Computed values

crystal & symmetry & theory & remark & result \\
\hline
KRhS2 & C2/m & r2SCAN & - & elastic modulus C$_{44}$ 33.97 GPa; ν$_{VRH}$ 0.269; polycrystalline longitudinal sound velocity 5.439 km/s; transverse acoustic velocity v$_{T}$ in polycrystalline form 3.059 km/s; elastic Debye temperature θ$_{D}$ 371.9 K \\
RbCdInBr6 & P312 & MACE-MPA-0+D3(BJ) (machine-learned potential) & - & elastic modulus C$_{44}$ 6.32 GPa; ν$_{VRH}$ 0.325; polycrystalline longitudinal sound velocity 2.219 km/s; transverse acoustic velocity v$_{T}$ in polycrystalline form 1.130 km/s; elastic Debye temperature θ$_{D}$ 114.6 K \\
MgCd$_{2}$HgSe$_{4}$ & I$\bar{4}$2m, No. 121 & PET-OMat-S (machine-learned potential) & - & elastic modulus C$_{44}$ 21.93 GPa; ν$_{VRH}$ 0.345; polycrystalline longitudinal sound velocity 3.450 km/s; transverse acoustic velocity v$_{T}$ in polycrystalline form 1.680 km/s; elastic Debye temperature θ$_{D}$ 182.2 K \\
Sr2Ag6Sn & P-3m1 & PET-MAD-S 1.6 (machine-learned potential) & - & elastic modulus C$_{44}$ 17.58 GPa; ν$_{VRH}$ 0.399; polycrystalline longitudinal sound velocity 3.082 km/s; transverse acoustic velocity v$_{T}$ in polycrystalline form 1.264 km/s; elastic Debye temperature θ$_{D}$ 149.6 K \\
Cs2NaTiBr6 & Fm-3m & PBEsol & - & elastic modulus C$_{44}$ 8.44 GPa; largest local spin magnetic moment μ$_{spin}$ 0.880 Bohr magnetons; ν$_{VRH}$ 0.272; polycrystalline longitudinal sound velocity 2.804 km/s; transverse acoustic velocity v$_{T}$ in polycrystalline form 1.570 km/s; elastic Debye temperature θ$_{D}$ 163.9 K \\
Ni$_{2}$InBi$_{3}$ & P4$_{2}$/mcm, No. 132 & PET-OMat-S (machine-learned potential) & - & elastic modulus C$_{44}$ 10.37 GPa; Γ-point frequency of the computational cell's topmost phonon branch 133.7 cm^-1; ν$_{VRH}$ 0.385; polycrystalline longitudinal sound velocity 3.137 km/s; transverse acoustic velocity v$_{T}$ in polycrystalline form 1.357 km/s; elastic Debye temperature θ$_{D}$ 159.2 K \\
Ir$_{3}$Sn$_{4}$ & R$\bar{3}$m, No. 166 & PET-OMAD-S (machine-learned potential) & - & elastic modulus C$_{44}$ 78.89 GPa; ν$_{VRH}$ 0.347; polycrystalline longitudinal sound velocity 4.101 km/s; transverse acoustic velocity v$_{T}$ in polycrystalline form 1.986 km/s; elastic Debye temperature θ$_{D}$ 244.4 K \\
H$_{3}$SBr & R3m, No. 160 & LDA & doubtful: it relaxed to a cell whose proportions differ from the given one's by over 8% & elastic modulus C$_{44}$ 12.97 GPa; ν$_{VRH}$ 0.295 \\
AuAg4Zn4 & I4/mmm & SevenNet-0 (machine-learned potential) & - & elastic modulus C$_{44}$ 6.68 GPa; ν$_{VRH}$ 0.458; polycrystalline longitudinal sound velocity 3.166 km/s; transverse acoustic velocity v$_{T}$ in polycrystalline form 0.882 km/s; elastic Debye temperature θ$_{D}$ 117.6 K \\
Sc$_{6}$RuCo & I4/mmm, No. 139 & r2SCAN & doubtful & elastic modulus C$_{44}$ 45.63 GPa; ν$_{VRH}$ 0.277; polycrystalline longitudinal sound velocity 5.404 km/s; transverse acoustic velocity v$_{T}$ in polycrystalline form 3.001 km/s; elastic Debye temperature θ$_{D}$ 362.1 K \\
Sc$_{8}$SnGe$_{3}$Se$_{4}$ & R$\bar{3}$m, No. 166 & PET-OMAD-S (machine-learned potential) & - & elastic modulus C$_{44}$ 69.92 GPa; Γ-point frequency of the computational cell's topmost phonon branch 277.6 cm^-1; mixing enthalpy with respect to R$\bar{3}$m Sc$_{2}$GeSe and R$\bar{3}$m Sc$_{2}$SnSe 17.95 meV per atom; ν$_{VRH}$ 0.264; polycrystalline longitudinal sound velocity 5.097 km/s; transverse acoustic velocity v$_{T}$ in polycrystalline form 2.884 km/s \\
RhAg$_{2}$Zn$_{3}$ & P4/mmm, No. 123 & PET-OMAD-S (machine-learned potential) & - & elastic modulus C$_{44}$ 67.61 GPa; ν$_{VRH}$ 0.346; polycrystalline longitudinal sound velocity 4.240 km/s; transverse acoustic velocity v$_{T}$ in polycrystalline form 2.058 km/s; elastic Debye temperature θ$_{D}$ 282.5 K \\